formula	symmetry	expt.	theory	remark	ΔH<sub>f</sub> [eV per atom]
TiCuZnGe	Pmmm	-	PET-OMAD-S (machine-learned potential)	-	-0.3
silver(I) iodate (AgIO<sub>3</sub>)	R3m	AgIO3 (Pca21): formation enthalpy -171.1 kJ/mol (298 K)	SevenNet-0+D3(BJ) (machine-learned potential)	-	-0.4
NbZrTa<sub>2</sub>N<sub>4</sub>	Pmm2	-	optB88-vdW	-	-1.6
ordered TaZr<sub>0.5</sub>Ti<sub>0.5</sub>N<sub>2</sub>	Cmmm	-	PET-MAD-S 1.6 (machine-learned potential)	-	-1.5
Li4CdN2	R-3m	-	r2SCAN+D4	doubtful: it includes the strain energy of another functional's geometry	-0.4
TiPdAs	P-62m	-	MS-PBEl	-	-0.8
Li<sub>2</sub>CdGeSe<sub>2</sub>S<sub>2</sub>	P1	-	HSE06	-	-0.9
LiAgSe	Cmme	-	HSE06	-	-0.8
Na2AgAsS4	I-4	-	r²SCAN	-	-0.7
InBiSnS	R3m	-	r²SCAN	-	-0.2
ordered LiMg<sub>0.5</sub>Cd<sub>0.5</sub>Sb	P-4m2	-	r²SCAN	-	-0.6
YAgS<sub>2</sub>	P-42<sub>1</sub>m	-	rev-vdW-DF2	doubtful: it includes the strain energy of another functional's geometry	-1.5
Li2NbBiO6	R-3	-	r²SCAN	-	-2.0
Ti<sub>6</sub>InSn	Pm-3	-	r²SCAN	-	-0.2
TiPtSi	F-43m	-	PET-OMAD-S (machine-learned potential)	-	-1.0
In<sub>2</sub>GaAl<sub>3</sub>P<sub>6</sub>	P31m	-	SevenNet-l3i5 (machine-learned potential)	-	-0.5
TiAu<sub>2</sub>	I4/mmm	-	TM	-	-0.4
Sb<sub>2</sub>S<sub>2</sub>Se	R-3m	-	r2SCAN+rVV10+SOC	-	-0.3
Mg<sub>2</sub>Al<sub>2</sub>S<sub>2</sub>Se<sub>3</sub>	P-3m1	-	rVV10	-	-1.2
Sc<sub>3</sub>Pb	Pm-3m	-	RPA@r2SCAN	-	-0.3
zinc carbodiimide (ZnCN<sub>2</sub>)	I-4m2	-	r²SCAN	-	-0.2
ordered Ba<sub>0.5</sub>Sr<sub>0.5</sub>In<sub>0.25</sub>Ga<sub>0.75</sub>Al	I4mm	-	SG4	-	-0.4
MnAlSn	I4mm	-	WC	-	0.0
AuAsTe	Cm	-	optB88-vdW	-	0.0
AuPbSb	F-43m	-	HSE06	-	0.0
ScZnAlO<sub>4</sub>	Imma	-	r²SCAN	-	-3.0
NaHgInBr<sub>6</sub>	P312	-	PBEsol	-	-1.0
ScZr<sub>2</sub>PdCu<sub>2</sub>Al<sub>3</sub>	Amm2	-	r2SCAN+D3(BJ)	-	-0.6
W<sub>3</sub>Rh	Pm-3n	-	HSE06	-	0.1
HfNbRh6	P4/mmm	-	BLYP	-	-0.6
Fe<sub>4</sub>Co<sub>2</sub>Al<sub>3</sub>Si<sub>3</sub>	Imm2	-	AM05	doubtful: it includes the strain energy of another functional's geometry	-0.7
TaCuGe	P6<sub>3</sub>/mmc	-	AM05	doubtful: it includes the strain energy of another functional's geometry	-0.1